S substituting for Al at the coincidence interface of NiAl(110) with Si-terminated 3C-SiC(111), one solute atom per 1.16 nm², matched at 10:14 surface cells, rotated by 10.9°, SiC strained by 1.4% and -0.6% / r2SCAN (remark: not checked against measurements; an idealized interface, with no sites tried inside the SiC; includes a transfer of charge that parted faces wouldn't have) / ΔE_seg (substitutional site in bulk NiAl → SiC fracture surface, < 0 if bound): -2.76 eV
Al on the Ni site at the coincidence interface between NiAl(110) and Ta-terminated TaN(0001) in the WC structure, one antisite atom per 1.51 nm², matched at 13:20 surface cells, rotated by 16.1°, TaN strained by 1.5% and -0.6% / r2SCAN (remark: not checked against measurements; an idealized interface, with no sites tried inside the TaN; the host has moments that may be an artifact; the conductor would break within itself first) / antisite free-surface segregation energy, NiAl fracture surface vs bulk NiAl substitutional site (negative if favourable): -1.25 eV